According to r²SCAN, P-site As (site 4 of 4) in Ge4RuP4 (space group P1) (1-in-16 replacement) has a lattice parameter a of 5.091 Å, a unit-cell edge length b of 5.793 Å, a unit cell dimension c of 6.353 Å, an average nearest-neighbor distance at the 4-coordinate dopant site of 2.430 Å and a volume change per atom of 0.622 %.

According to r²SCAN, Si substituting for N (site 2 of 2) in SrMg2N2 (space group P4mm) (1 in 16) has a lattice parameter a of 3.841 Å, a unit cell dimension c of 5.710 Å, an average nearest-neighbor distance at the 4-coordinate dopant site of 2.717 Å and a volume change per atom of 3.642 %.

According to r²SCAN, As-site S in In5N2PAs2 (space group Cm) (1-in-6 replacement) has a lattice parameter a of 6.786 Å, a unit-cell edge length b of 20.15 Å, a unit cell dimension c of 3.947 Å, an average nearest-neighbor distance at the 4-coordinate dopant site of 2.620 Å and a volume change per atom of 0.054 %.

At the r²SCAN level, BaZnCr2O8 (barium zinc chromium oxide) (space group R-3) shows a lattice parameter a of 5.034 Å and a unit cell dimension c of 21.85 Å.

According to HSE, InGeI3 (space group Cmcm) has a lattice parameter a of 4.391 Å, a unit-cell edge length b of 14.86 Å, a unit cell dimension c of 11.40 Å, a D_calc of 5.072 g/cm^3, an average distance from each atom to its closest neighbor of 3.090 Å and a minimum distance between any two atoms of 3.005 Å.

At the r²SCAN level, N-site O (next to 1 Ge and 3 Si) in SnGe2Si3N8 (space group R-3m) (1-in-16 replacement) shows a lattice parameter a of 5.690 Å, a unit cell dimension c of 14.67 Å and a volume change per atom of 2.135 %.

According to r2SCAN+D3(BJ), Ga2In2Se3Te (space group Pm) has a lattice parameter a of 6.838 Å, a unit-cell edge length b of 3.967 Å and a unit cell dimension c of 16.81 Å.

According to GGA-PBEsol, Pt substituting for Al in Heusler MnFe2Al (space group Fm-3m) (12.5% Pt) (remark: not the ground state) has a lattice parameter a of 5.619 Å, an average nearest-neighbor distance at the 8-coordinate dopant site of 2.478 Å and a volume change per atom of 1.012 %.

At the r²SCAN level, Ru4Rh5 (space group I4/mmm) shows a lattice parameter a of 8.048 Å and a unit cell dimension c of 3.788 Å.

At the HSE level, Si-site Ge in X1-LSO (1-in-4 replacement) shows a lattice parameter a of 9.148 Å, a unit-cell edge length b of 6.655 Å, a unit cell dimension c of 6.685 Å, an average nearest-neighbor distance at the 4-coordinate dopant site of 1.749 Å and a volume change per atom of 1.750 %.

According to HSE, Fe-site Mn in H2FePO5 (space group C2/c) (1-in-4 replacement) (remark: not the ground state) has a lattice parameter a of 6.708 Å, a unit-cell edge length b of 7.768 Å, a unit cell dimension c of 7.450 Å, an average nearest-neighbor distance at the 6-coordinate dopant site of 2.050 Å and a volume change per atom of 0.589 %.

At the r²SCAN level, Al4PAs3 (space group Pmn2_1) shows a lattice parameter a of 3.979 Å, a unit-cell edge length b of 15.92 Å and a unit cell dimension c of 5.623 Å.